Calculations on H16AsP3F4 (space group Cm) with DFT-LDA (remark: doubtful: it includes the strain energy of another functional's geometry) yield an energy of mixing from H4PF and H4AsF in the P63mc structure of 0.275 meV/atom.